Calculated properties

CsRbBi2S4 (C2), +1.2% shear strain between [100] and [010] | DFT-r2SCAN | energy relative to the unstrained cell 0.113 meV/atom | shear stress 0.084 GPa
Y3SeS2 (P-3m1) | PET-OMAD-S (machine-learned potential) | energy of formation -2.06 eV/atom
CsNaMg2Sb2 (P4mm) | DFT-PBEsol (remark: without LO-TO splitting) | top optical phonon 267 cm-1
Hf-Li-Zn compound HfLiZn (P-6m2) | MS0 | volume 16.3 Å³/atom
MgMn5SSe5 (Cm), on the lattice of Ca5MgSSe5 | DFT-HSE06 | calculated band gap 1.32 eV
Mo3TiC2Ge2 (P3m1) | DFT-PBEsol | bulk modulus 211 GPa
Ta-Ir compound TaIr (Pnma) | DFT-r2SCAN | density 19.07 g/cm³ | mean distance to the nearest neighbour 2.649 Å | lattice constant a 5.315 Å | lattice constant b 4.456 Å | lattice constant c 5.488 Å | shortest distance from Ir to another atom 2.649 Å
SnPb₂SeTe₂ (Imm2) | DFT-r2SCAN | lattice constant a 4.490 Å | lattice constant b 6.369 Å | lattice constant c 13.60 Å | density 7.405 g/cm³ | mean distance to the nearest neighbour 3.084 Å